Calculated properties

At the PBE0, of the electrons alone, at long wavelengths level, polar orthorhombic O2Zr shows a refractive index anisotropy (Δn) of 0.061 and a refractive index of 2.159. Measurements on O2Zr (baddeleyite, P21/c) find a size of the birefringence of 0.07 (greatest minus least index). Measurements on O2Zr (phase not stated) find a refractive index of 2.15.
According to DFT-r2SCAN, Ba3MnNb2O9 [P-3m1, No. 164] has an E_f of -3.07 eV per atom.
At the DFT-r2SCAN level, AlLiMgMo3O12 (11-26) [R-3, No. 148] (remark: perhaps lowered by a distortion) shows a surface energy γ of 0.54 J/m2.
According to DFT-r2SCAN, Ge8Pd21 [I4_1/a, No. 88] has an E_f of -0.47 eV per atom.
At the AMSET without the carriers' screening of phonons (r2SCAN's bands fitted to HSE06's, with spin-orbit coupling) level, GaP shows a polar optical phonon (POP) fraction of intrinsic hole scattering at 600 K of 86 %, an AMSET p-type PF_best/PF_worst at 600 K and the optimal doping for the best axis of 1.0, a doping-optimised p-type AMSET power factor along the most favourable axis at 600 K of 51.1 μW/(cm K²), a σ (p = 10¹⁹ cm⁻³, 600 K, AMSET) of 82 S/cm and an AMSET-calculated mobility at 600 K for a hole concentration of 10¹⁹ cm⁻³ of 51 cm² V⁻¹ s⁻¹.
According to DFT-r2SCAN, SrIrSi3 [I4mm] has an E_f of -0.65 eV per atom.
At the DFT-r2SCAN level, BHo4S3 [R-3m, No. 166] shows an E_f of -1.79 eV per atom.
According to a photodiode's simulation (drift-diffusion, with HSE06's gap and AMSET on r2SCAN's bands), S3Sr2Zn [Pnma, No. 62] has a bandwidth × quantum efficiency of 0.00 GHz and a QE (λ = 470 nm) of 0.00 %.
At the linear response in r2SCAN level, Pb2Pr4I3 [P-3m1] shows an electron-phonon coupling constant of 0.30.
According to DFT-r2SCAN, In6IrO12 [R-3, No. 148] has a maximum magnetic moment on an individual atom of 1.14 μB, a net magnetization of 0.00 T and an energy of the lowest non-ferromagnetic order relative to the ferromagnetic state of -5 meV per magnetic atom.
At the AMSET (on r2SCAN's bands) level, Ge3O6W [C2/c, No. 15] shows an electron drift mobility in the photodiode of 6.4 cm² V⁻¹ s⁻¹ and a hole mobility in the photodiode of 4.5 cm² V⁻¹ s⁻¹.
According to HSE06+D3, Sb2O3 [Fd-3m] has a theoretical energy gap of 4.06 eV. As measured, it has a band gap of 4.2 eV (senarmontite).